DFT results

## MgZnCl4 in C2/m, Bi_Mg defect, biaxially strained by +1.6% in (100) (hexagonal {0001}), doped at 1 in 6
PBE+D3(BJ) results
net spin moment of the cell: 1 μB
largest spin moment on one atom: 0.291 μB